Computed values

Compound  Space group  Functional  Shear modulus [GPa]  Elastic modulus (E) [GPa]
tetragonal ZnBeAlPN4  I-4  r2SCAN meta-GGA  140  345